Calculated properties

## Sr4GeTe5 (I4)
r²SCAN+rVV10 results
electric field gradient V_zz at Sr: 1.11 ×10²¹ V/m²
Sr quadrupolar asymmetry parameter η_Q: 0.65
Sr quadrupolar coupling magnitude: 8.18 MHz
max. NQR freq. (Sr): 1.32 MHz
electric field gradient V_zz at Ge: -8.86 ×10²¹ V/m²
Ge quadrupolar asymmetry parameter η_Q: 0.00

## Cs4Rb3AgCl8 (C2/m)
r²SCAN+rVV10 results
electric field gradient V_zz at Ag: 4.84 ×10²¹ V/m²
Ag quadrupolar asymmetry parameter η_Q: 0.11

## SnP4O12 (Pbcn)
r2SCAN results
electric field gradient V_zz at Sn: -5.81 ×10²¹ V/m²
Sn quadrupolar asymmetry parameter η_Q: 0.83

## CoFeF4 (Pnc2)
r²SCAN+U results
electric field gradient V_zz at Co: 8.89 ×10²¹ V/m²
Co quadrupolar asymmetry parameter η_Q: 0.61
Co quadrupolar coupling magnitude: 90.2 MHz
max. NQR freq. (Co): 18.6 MHz
electric field gradient V_zz at Fe: 20.1 ×10²¹ V/m²
Fe quadrupolar asymmetry parameter η_Q: 0.10